Computed values

According to rev-vdW-DF2, the (010) surface of Ta3Mo [P21/m] (9.2 Å film) has a work function of 5.03 eV.